| Formula | System | Theory | Remark | Partial charge of the attacked boron from Bader analysis [e] | Bader charge on the leaving O atom [e] | q_Bader(N of the molecule) [e] | Transferred-H Bader charge [e] |
|---|---|---|---|---|---|---|---|
| borosilicate glass with four B to 15 Si (modelled as Si30B8O72) | reaction B-O + NH3 → B-NH2 + H-O of one molecule with one B-O bond, at one 1.36 Å bond picked for a low transition state, with the attacked B bonded to 3 O, and the leaving O to 1 B and 1 Si at an angle of 141° to the bond, in the product | r2SCAN+rVV10 | the glass is a bond-switching model | 2.38 | -1.50 | -1.65 | 0.67 |